Simulation summary

[r²SCAN+rVV10] Si(001) 2×1 surface without co-adsorbates, reaction CH3* + H* → CH4(g) (recombinative desorption) at facing atoms of two dimer rows (Ge-CH3 and Ge-H), 2.36 nm² simulation cell (remark: a bare dimer is flat rather than buckled in some state; a state with two lone dangling bonds may have a lower, spin-polarized form): change in the reaction energy on including ZPE, with the products fully separated = 0.01 eV